Simulation summary

Crystal & Space group & Theory & net spin moment [μ_B/atom] \\
\hline
PdAgAu & Imm2 & r²SCAN & 0.0 \\